Computed values

Compound, Case, Method, Remark, "Reaction energy before product desorption, relative to the separated reactants [eV]", ΔEr for non-interacting reactants going to non-interacting products [eV]
clean ruthenium (0001) surface, "reaction [C6H17N2Si]* + Ru(tmm)(CO)3 → [C6H17N2Si]Ru(tmm)(CO)2* + CO (Ru(tmm)(CO)3 = tricarbonyl(trimethylenemethane)ruthenium) at a full inhibitor layer of bis(dimethylamino)dimethylsilane (bound by SiMe2(NMe2)2 → SiC6H17N2* + ½ H2; 1.9 per nm²), 1.57 nm² surface unit cell", r2SCAN+rVV10, not checked against measurements, 0.84, 0.87